Dy₅Ir₄Si₁₀ in P4/mbm; r²SCAN; Vzz(Ir) -7.82 ×10²¹ V/m²; asymmetry parameter of the electric field gradient at Ir 0.62; modulus of the iridium nuclear quadrupole coupling e²Qq/h 154 MHz; highest NQR transition frequency for Ir 81.9 MHz
Y3Co7Si2 in R-3m; r2SCAN with spin–orbit coupling; magnetic anisotropy constant K -0.50 MJ/m³; magnetocrystalline anisotropy (MCA) -0.078 meV per magnetic atom